Calculated properties

1. MoSi2N4 on MgAl2S4: r²SCAN+rVV10 with HSE06 band edges (remark: this method failed a lab check: barrier for holes) hole barrier from the lower sheet into the upper 0.0578 eV
2. PtTe2/PbI2 bilayer: r²SCAN+rVV10 with HSE06 band edges (remark: this method failed a lab check: barrier for holes) hole barrier from the lower sheet into the upper -2.24 eV
3. MoS2/Mo0.5W0.5Se2 bilayer: r²SCAN+rVV10 with HSE06 band edges (remark: this method failed a lab check: barrier for holes) hole barrier from the lower sheet into the upper 0.783 eV
4. ZrNI/Sb2Te3 bilayer: r²SCAN+rVV10 with HSE06 band edges (remark: this method failed a lab check: barrier for holes) hole barrier from the lower sheet into the upper 0.237 eV
5. GaSe/MoSe2 bilayer: r²SCAN+rVV10 with HSE06 band edges (remark: this method failed a lab check: barrier for holes) hole barrier from the lower sheet into the upper 0.723 eV
6. Mo0.25W0.75Se2/WSTe bilayer: r²SCAN+rVV10 with HSE06 band edges (remark: this method failed a lab check: barrier for holes) hole barrier from the lower sheet into the upper 0.652 eV
7. HfS2 on Mo0.5W0.5Se2: r²SCAN+rVV10 with HSE06 band edges (remark: this method failed a lab check: barrier for holes) hole barrier from the lower sheet into the upper 1.40 eV
8. GaS/SnS2 bilayer: r²SCAN+rVV10 with HSE06 band edges (remark: this method failed a lab check: barrier for holes) hole barrier from the lower sheet into the upper -0.567 eV
9. CdI2/PtTeSe bilayer: r²SCAN+rVV10 with HSE06 band edges (remark: this method failed a lab check: barrier for holes) hole barrier from the lower sheet into the upper 1.06 eV
10. Mo0.5W0.5S2 on BiBrTe: r²SCAN+rVV10 with HSE06 band edges (remark: this method failed a lab check: barrier for holes) hole barrier from the lower sheet into the upper 0.127 eV
11. PtSSe/GaS bilayer: r²SCAN+rVV10 with HSE06 band edges (remark: this method failed a lab check: barrier for holes) hole barrier from the lower sheet into the upper -0.842 eV
12. TiNBr/WS2 bilayer: r²SCAN+rVV10 with HSE06 band edges (remark: this method failed a lab check: barrier for holes) hole barrier from the lower sheet into the upper 1.09 eV
13. ZrSe3 on WS2: r²SCAN+rVV10 with HSE06 band edges (remark: this method failed a lab check: barrier for holes) hole barrier from the lower sheet into the upper -0.0264 eV
14. BiOCl/WSeTe bilayer: r²SCAN+rVV10 with HSE06 band edges (remark: unreliable, as it has next to no gap; this method failed a lab check: barrier for holes) hole barrier from the lower sheet into the upper 3.53 eV
15. InOCl/WTeSe bilayer: r²SCAN+rVV10 with HSE06 band edges (remark: this method failed a lab check: barrier for holes) hole barrier from the lower sheet into the upper 3.27 eV
16. CdCl2/In2Se3-tet bilayer: r²SCAN+rVV10 with HSE06 band edges (remark: this method failed a lab check: barrier for holes) hole barrier from the lower sheet into the upper 3.43 eV
17. Mo0.5W0.5Se2/WTeSe bilayer: r²SCAN+rVV10 with HSE06 band edges (remark: this method failed a lab check: barrier for holes) hole barrier from the lower sheet into the upper 0.0449 eV
18. ScOBr/MoO3 bilayer: r²SCAN+rVV10 with HSE06 band edges (remark: this method failed a lab check: barrier for holes) hole barrier from the lower sheet into the upper -1.49 eV
19. YOBr/WSe2 bilayer: r²SCAN+rVV10 with HSE06 band edges (remark: this method failed a lab check: barrier for holes) hole barrier from the lower sheet into the upper 2.82 eV
20. HfS2/PtSeS bilayer: r²SCAN+rVV10 with HSE06 band edges (remark: this method failed a lab check: barrier for holes) hole barrier from the lower sheet into the upper 0.153 eV
21. ZrS2/SnSe2 bilayer: r²SCAN+rVV10 with HSE06 band edges (remark: this method failed a lab check: barrier for holes) hole barrier from the lower sheet into the upper 0.456 eV
22. MgAl2Se4/MoSe2 bilayer: r²SCAN+rVV10 with HSE06 band edges (remark: this method failed a lab check: barrier for holes) hole barrier from the lower sheet into the upper -0.212 eV
23. WSeTe/Mo0.25W0.75S2 bilayer: r²SCAN+rVV10 with HSE06 band edges (remark: this method failed a lab check: barrier for holes) hole barrier from the lower sheet into the upper -1.25 eV
24. HfSSe/MoSe2 bilayer: r²SCAN+rVV10 with HSE06 band edges (remark: this method failed a lab check: barrier for holes) hole barrier from the lower sheet into the upper 0.555 eV
25. PtTe2 on HfSSe: r²SCAN+rVV10 with HSE06 band edges (remark: unreliable, as it has next to no gap; this method failed a lab check: barrier for holes) hole barrier from the lower sheet into the upper -1.40 eV
26. Cu2WS4/phosphorene bilayer: r²SCAN+rVV10 with HSE06 band edges (remark: this method failed a lab check: barrier for holes) hole barrier from the lower sheet into the upper 0.947 eV
27. HfS3/ZrSe3 bilayer: r²SCAN+rVV10 with HSE06 band edges (remark: this method failed a lab check: barrier for holes) hole barrier from the lower sheet into the upper 0.762 eV
28. WTe2/PtSSe bilayer: r²SCAN+rVV10 with HSE06 band edges (remark: this method failed a lab check: barrier for holes) hole barrier from the lower sheet into the upper -1.21 eV
29. MoSTe/GaGeTe bilayer: r²SCAN+rVV10 with HSE06 band edges (remark: this method failed a lab check: barrier for holes) hole barrier from the lower sheet into the upper -0.550 eV
30. InOBr/ZrSSe bilayer: r²SCAN+rVV10 with HSE06 band edges (remark: this method failed a lab check: barrier for holes) hole barrier from the lower sheet into the upper 1.61 eV
31. WSi2N4/Mo0.5W0.5Se2 bilayer: r²SCAN+rVV10 with HSE06 band edges (remark: this method failed a lab check: barrier for holes) hole barrier from the lower sheet into the upper 0.285 eV
32. LaOCl/antimonene bilayer: r²SCAN+rVV10 with HSE06 band edges (remark: this method failed a lab check: barrier for holes) hole barrier from the lower sheet into the upper 3.21 eV